| compound | symmetry | case | method | remark | result |
|---|---|---|---|---|---|
| 4H-SiC | - | As-on-Si substitution adjacent to a Si monovacancy, hexagonal and quasi-cubic Si sites, net spin 2 μB at charge +1 and 3 μB at charge 0, metastable configuration at charge +1 | r²SCAN + one-dimensional multiphonon theory with HSE06 coupling | the same atoms are lower as another defect; may be a broken-symmetry spin state; the spin is unsure; such values missed their lab check badly, and real capture can be far faster | direct multiphonon capture cross-section at 300 K (hole capture at charge 0) 9.7e-16 cm² |
| α-cristobalite SiO2(101) with 2.4 OSiMe3 and 2.4 OH per nm² | - | band of the rock of CH3 bonded to Si (mixed with the motion of the slab's own bonds; 4 modes per cell) at the reacting site before the step O-H* + SiMe3(NMe2) → O-SiMe3* + HNMe2, 1.6 nm² cell | r²SCAN+rVV10 | such values missed their lab check in r2SCAN+rVV10; one of several forms of this termination; less sure, as it couples to atoms that were held | harmonic wavenumber of the band's lowest mode 784 cm-1; harmonic wavenumber of the band's highest mode 801 cm-1 |
| clean m-ZrO2(-111) | - | reaction Zr(acnac)* + Hacnac(g) → Zr(acnac)2* + H* (on O) (acnac = 4-iminopent-2-en-2-olate) at a top Zr atom (originally bonded to 6 O), 1.33 nm² surface cell | rev-vdW-DF2//r²SCAN+rVV10 | not checked against measurements; a state may be metastable | reaction energy of the ligand's uptake -1.20 eV |
| Al(C2H5)Cl* → Al(C2H5)* + Cl* on the Al-terminated D0₂₃ ZrAl3(110) surface | - | - | optB88-vdW//rev-vdW-DF2 | the same calculation in rev-vdW-DF2 missed its lab check | activation barrier from the adsorbed reactant 0.13 eV |
| amorphous In-Ga oxide (In:Ga = 1:5) | - | O atom (bonded to 2 Ga; to 3 Ga without the defect; 2.31 Å from the defect) at an O vacancy (charge +2; the missing O was bonded to 3 Ga; nearest metals Ga at 1.6 Å, Ga at 2.4 Å, Ga at 3.1 Å, In at 3.3 Å and Ga at 3.6 Å) | r2SCAN | not checked against measurements; a learned potential made the glass; includes a lasting rearrangement of the glass; without the cell's charged background, about 0.2 eV higher per unit of positive charge; with the core hole its sign may differ | initial-state O 1s binding-energy shift (relative to its element's mean in the defect-free film) -0.62 eV; initial-state O 1s binding-energy shift (relative to the same atom without the defect) -0.44 eV |
| OH-terminated monoclinic HfO2(001) (7.6 bridging OH nm⁻²) | - | band of the O-H stretch of hydrogen-bonded OH bonded to two Hf (one mode per cell) at the reacting site after the step O-H* + O-MoO2Cl* → (O)2MoO2* + HCl (earlier: MoO2Cl2 binds at O-H and loses Cl as HCl), cell area 1.1 nm² | r²SCAN+rVV10 | not checked against measurements; the product may have lower forms | infrared intensity (per cell, field normal to the surface) 4.5 km/mol |
| polar orthorhombic (Pca21) Hf0.5Zr0.5O2 with Ba on 3.12% of the cation sites and Ta on 6.25% of the cation sites | - | relaxed lattice parameters and positions (zero stress), one Zr15Hf14Ta2BaO64 SQS, no configurational averaging | r²SCAN+rVV10 | - | mean Bader charge of Ta 3.04 e; mean Bader charge of Hf 2.73 e; mean Bader charge of Zr 2.69 e; mean Bader charge of Ba 1.54 e; mean Bader charge of O -1.35 e |
| reaction RhCl(CO)2* → RhCl(CO)* + CO* on Si-terminated MnP-type RhSi(011) (axes b < a < c) precovered with 7.6 I per nm² | - | surface cell area 1.58 nm² | RPBE//rev-vdW-DF2 | the layer rearranges into a higher form than its reference, and a lower one may exist; it binds differently on the clean surface | energy of the transition state less that on the clean surface, both relative to the gas 4.00 eV |
| HfSiO4 | I41/amd | Cu-on-Hf substitution, charge 0, spin 3/2, about Cs symmetry, nucleus: O with 1 Si at 1.63 Å, 1 Cu at 1.98 Å and 1 Hf at 2.27 Å, 1.98 Å from the atom with the most spin | r²SCAN on HSE06 geometries | a lower, rearranged state exists; the ground state is unsure | quadrupole coupling eQVzz/h of ¹⁷O 4.77 MHz; net spin on the atom (in its Voronoi cell) 0.132 electrons |
| CaF2 | Fm-3m | Rh-on-Ca substitution | HSE06 | - | zero phonon line (hole capture at charge -1) 6.22 eV; relaxation energy (hole capture at charge -1) 1.90 eV; mean phonon energy (hole capture at charge -1) 41 meV; lower bound on the Huang Rhys factor (hole capture at charge -1) 46.7; classical barrier to nonradiative capture (hole capture at charge -1) 2.46 eV; emission peak if radiative (hole capture at charge -1) 4.32 eV |
| the gas-phase abstraction Al(CH3CH(CH3)O)(CH3)2 + Br → Al(CH3C(CH3)O)(CH3)2 + HBr | - | - | collision-limit rate theory on ωB97M-V//ωB97X-D3(BJ) | no saddle was found, and the real rate may be far lower; the pair may be trapped as a complex | log10 of an upper bound on the rate constant in cm³ molecule⁻¹ s⁻¹ (100 °C, high-pressure limit) -11.8; log10 of an upper bound on the rate constant in cm³ molecule⁻¹ s⁻¹ (200 °C, high-pressure limit) -10.9; log10 of an upper bound on the rate constant in cm³ molecule⁻¹ s⁻¹ (300 °C, high-pressure limit) -10.3; log10 of an upper bound on the rate constant in cm³ molecule⁻¹ s⁻¹ (400 °C, high-pressure limit) -10.0 |
| free-standing Hf0.5Zr0.5O2 slab (parent phase: monoclinic P21/c, orientation: (-111), cation layers: 6) | - | Hf and Zr in alternate planes, with 2 H2O taken up on each face, doped with 2 Y for Hf and 1 O vacancy per 44 Å² cell, dopants in the second cation layer at the face with the higher vacuum level before doping | PBEsol on r²SCAN+rVV10 geometries | not checked against measurements | solution energy (taking up bixbyite Y2O3 and giving off monoclinic HfO2) 0.503 eV per Y |
| second transition state in the aqueous cleavage of the Si-Si bond of Si(OH)3-Si(SiH3)2GeH3 (a cluster model of SiGe) by HF | - | 3 further explicit waters, etchant at 1 mol/L, associative path; at this point: Si-Si breaks | B3LYP-D4/C-PCM | - | Si-Si distance (bond to the leaving group) 3.104 Å; magnitude of the imaginary frequency 56 cm-1 |
| Ge4Se3S | P-1 | Te-on-Se substitution, ordered alloy, Wyckoff site 2i with 3 Ge neighbors at an average distance of 2.56 Å, chemical potentials of the pure elements | r²SCAN+rVV10 with HSE06 band edges | not checked against measurements | formation energy with Fermi level in mid gap 0.56 eV; most stable charge with Fermi level in mid gap 0.00 e |
| amorphous In-Ga-Zn oxide (In:Ga:Zn = 3:2:1) | - | O atom (bonded to 3 In and 2 Zn at 2.09 to 2.48 Å), defect-free, quenched sample 5 | LAK on r²SCAN geometries | such values missed their lab check; a learned potential made the glass | quadrupole coupling C_Q of ¹⁷O -2.70 MHz |
| CH2NCCH on Al/Cu-terminated θ-CuAl2(101) | - | - | RPBE//rev-vdW-DF2 | the same calculation in rev-vdW-DF2 missed its lab check | adsorption energy (negative if bound) -1.64 eV; formation energy (against CH4(g), NH3(g) and H2(g)) 5.83 eV |